Calculated properties

DFT (r2SCAN) run on Ga₂O₃ in the amorphous state, Ga atom (bonded to 5 O; 3.37 Å from the defect) at an O vacancy holding two H (charge 0; as two H on metals; the missing O was bonded to 3 Ga; nearest metals Ga at 1.7 Å, Ga at 1.9 Å, Ga at 2.1 Å, Ga at 2.9 Å and Ga at 3.2 Å) (remark: such values missed their lab check; a learned potential made the glass) finished: gallium-71 quadrupolar coupling C_Q = 23.7 MHz, η (EFG) = 0.42
HSE06 on r2SCAN geometries run on amorphous InGaZnO4 (cooled at 270 K/ps), Ga atom (bonded to 4 O; 2.51 Å from the defect) at an O vacancy (charge +2; the missing O was bonded to 1 In, 1 Ga and 1 Zn; nearest metals In at 1.9 Å, Zn at 2.0 Å, Ga at 2.5 Å, Ga at 3.1 Å and Ga at 3.3 Å) (remark: such values missed their lab check; a learned potential made the glass) finished: gallium-71 quadrupolar coupling C_Q = 21.5 MHz
LAK on r2SCAN geometries run on a-InGaZnO (In:Ga:Zn = 1:3:2), Ga atom (bonded to 5 O; 3.57 Å from the defect) at interstitial H (charge -1; as H on metal; nearest metals Zn at 1.6 Å, Ga at 2.2 Å, Zn at 2.7 Å, Ga at 2.9 Å and In at 3.0 Å) (remark: such values missed their lab check; a learned potential made the glass; usually not the lowest form at this charge) finished: gallium-71 quadrupolar coupling C_Q = 15.3 MHz
DFT (r2SCAN) run on a-InGaZnO (In:Ga:Zn = 3:2:1), Ga atom (bonded to 5 O; 2.50 Å from the defect) at an O vacancy holding two H (charge +2; as one H on metal and a hydroxyl; the missing O was bonded to 2 In and 1 Zn; nearest metals In at 1.9 Å, Zn at 2.3 Å, In at 2.6 Å, Ga at 2.9 Å and Ga at 3.3 Å) (remark: such values missed their lab check; a learned potential made the glass) finished: gallium-71 quadrupolar coupling C_Q = 17.7 MHz, η (EFG) = 0.16
LAK on r2SCAN geometries run on amorphous Ga-Zn oxide (Ga:Zn = 1:1), Ga atom (bonded to 4 O; 2.97 Å from the defect) at an O vacancy holding one H (charge +1; as H on metal; the missing O was bonded to 2 Ga and 2 Zn; nearest metals Zn at 1.8 Å, Zn at 2.0 Å, Ga at 2.5 Å, Zn at 3.0 Å and Ga at 3.0 Å) (remark: such values missed their lab check; a learned potential made the glass) finished: gallium-71 quadrupolar coupling C_Q = 28.6 MHz
LAK on r2SCAN geometries run on a-InGaZnO (In:Ga:Zn = 3:1:1), Ga atom (bonded to 4 O; 3.11 Å from the defect) at an O vacancy (charge +2; the missing O was bonded to 2 In and 2 Zn; nearest metals Zn at 2.2 Å, Zn at 2.7 Å, In at 2.9 Å, Ga at 3.1 Å and Ga at 3.1 Å) (remark: such values missed their lab check; a learned potential made the glass; the sign means little, as η is near 1) finished: gallium-71 quadrupolar coupling C_Q = 15.6 MHz
DFT (r2SCAN) run on a-InGaZnO (In:Ga:Zn = 1:2:1), Ga atom (bonded to 4 O at 1.80 to 1.88 Å), quenched structure 1, no defects (remark: such values missed their lab check; a learned potential made the glass) finished: gallium-71 quadrupolar coupling C_Q = 18.6 MHz, η (EFG) = 0.47